{"compound": "aqueous reaction between SiF3(N(CH3)(SiH3)) and H2O yielding SiH3(NHCH3) plus SiF3(OH)", "system": "undissociated solutes at 1 mol L⁻¹ in pure water, no explicit solvent molecules", "method": "DLPNO-CCSD(T)/CBS//B3LYP-D4 plus ωB97M-V/SMD solvation", "remark": "checked against only a few measurements", "free energy of reaction ΔGr (T = 25 °C) [kJ mol⁻¹]": -34.7}
{"compound": "cubic W", "space_group": "Pm-3n", "system": "substitutional Ge, most favorable crystallographically distinct site", "method": "optB86b-vdW on r2SCAN geometries", "remark": "not checked against measurements", "heat of solution of Ge from bulk germanium [eV]": 0.84}
{"compound": "amorphous Al2O3 sandwiched between Mo(110) electrodes with 6.2 additional O atoms/nm²", "system": "Mo atom (bonded to 1 O at 2.08 Å, 1 H at 2.13 Å and 6 Mo at 2.58 to 3.20 Å; bonded to the added H; in the electrode's outer plane) at H on O's site (1.0 Å outside the electrode's outer plane) in a stack", "method": "PBEsol ΔSCF on r2SCAN geometries", "remark": "atoms' shifts narrowly missed their lab check; one small model of the interface; the stack has a lower, rebuilt form", "EB(Mo 3d, with defect) − EB(Mo 3d, same atom without defect) [eV]": -0.21, "Mo 3d initial-state shift referenced to the same atom without the defect [eV]": -0.24, "contribution of final-state screening to the molybdenum 3d XPS shift compared with the same atom without the defect [eV]": 0.03}
{"compound": "Na at the Σ3 (111)[1-10] symmetric tilt grain boundary in fcc Cu", "system": "one solute atom per 0.66 nm²", "method": "RPBE", "remark": "the same calculation in r2SCAN missed its lab check", "E_seg,min (from a bulk Cu substitutional site, negative if bound) [eV]": 0.00}